Simulation summary

According to DFT (r2SCAN), V_Ga near the SiO2/GaN interface on the polar faces of GaN (GaN side of interface 1, 5.9 Å in, Ga-face GaN(0001) in contact with SiO2, bonded to 4 N, EF at VBM of GaN, against α-Ga) (remark: one site in one model; not checked against measurements) has an E^f (q = 0) of 7.43 eV and an E^f (q = -1) of 8.30 eV.

According to HISS, Sb on Si's site near the interface of SiO2 on Si(001) (model 3) (1.2 Å into the amorphous SiO2 from interface 2, at a site bonded to 4 O, Fermi level at the VBM of Si, against rhombohedral Sb and Si) (remark: one site in one model; includes a wider rearrangement of the stack; not converged with the cell's size; not checked against measurements) has an E^f (q = +1) of 4.98 eV and an E^f (q = 0) of 5.61 eV.

According to DFT (r2SCAN), vacant N site near the boundary between Al2SiO5 and GaN(0001) (6.1 Å into the GaN from interface 2, the N face, (000-1), of GaN against Al2SiO5, at a site bonded to 4 Ga, Fermi level at the VBM of GaN, against N2 molecules) (remark: one site in one model; not converged with the cell's size; an unsure charge correction; not checked against measurements) has an E^f (q = +3) of 0.92 eV.

At the RPBE//rev-vdW-DF2 level, H(ads) on CoSi2(111) (Si termination, PF3 precoverage 1.8 nm⁻²) (cell cross-section 1.12 nm^2) (remark: the same calculation in rev-vdW-DF2 missed its lab check on clean surfaces) shows a reaction energy of formation from gaseous H2 of -0.18 eV and a ΔE_ads relative to the clean surface (positive = weaker adsorption) of 0.09 eV.

At the DFT (r2SCAN) level, C interstitial near the nitrided SiO2/4H-SiC interface on the polar faces (5.6 Å into the amorphous SiO2 from interface 2, the C face, (000-1), of 4H-SiC against nitrided SiO2, bonded to 2 O + 1 Si at charge +2, bonded to 1 O + 2 Si at charge -2, Fermi level at the VBM of 4H-SiC, against graphite) (remark: one site in one model; includes a wider rearrangement of the stack; its rebonding leaves an atom further out short of a bond; involves a charge that breaks a bond of the interface's own; the defect moves or rebonds away from this site; not converged with the cell's size; not checked against measurements) shows an E^f (q = -1) of 6.25 eV.

According to DFT (r2SCAN), a Si-site vacancy close to the SiO2/Si0.75Ge0.25(001) interface with relaxed Si0.75Ge0.25 (1.2 Å into the Si0.75Ge0.25 from interface 1, at a site bonded to 1 Ge + 1 O + 2 Si, Fermi level at the VBM of Si0.75Ge0.25, against Si) (remark: one site in one model; includes a wider rearrangement of the stack; not checked against measurements) has an E^f (q = +2) of 4.41 eV.

According to RPBE//rev-vdW-DF2, CH2CC on Al-terminated Ni2Al3(10-11) (remark: the same calculation in rev-vdW-DF2 missed its lab check) has an energy of formation from CH4(g) and H2(g) of 4.31 eV.

According to HISS, In on Hf's site near the interface of amorphous HfO2 on amorphous InGa3Zn2O8 (5.7 Å into the amorphous HfO2 from interface 2, at a site bonded to 7 O, Fermi level at the VBM of amorphous InGa3Zn2O8, against tetragonal In and hcp Hf) (remark: one site in one model; a hybrid's energy for a metal is a doubtful reference; not checked against measurements) has an E^f (q = 0) of 8.54 eV.